First-principles data

Q: What does r2SCAN give for ordered ZnS<sub>0.75</sub>Te<sub>0.125</sub>Se<sub>0.125</sub> [Pm, #6]?
A: The ⟨d⟩ from the Zn site to its 4 NNs is 2.390 Å.

Task: estimate the HSE06 result for Mg2ZnCdSeTe3 [Pm].
Answer: ⟨d⟩ from the Zn site to its 4 NNs 2.638 Å